First-principles data

gaseous Co(CO)2(NO)(NH3) (name: amminedicarbonyl(nitrosyl)cobalt) was studied in ωB97M-V//ωB97X-D3(BJ) (remark: spin-contaminated), where its Co 3d weight in the excess-electron MO of the fragmented anion equals 87 %, its Co 4s weight in the excess-electron MO of the fragmented anion equals 11 % and its spatial extent (rms radius) of the excess-electron orbital in the fragmented anion equals 1.0 Å.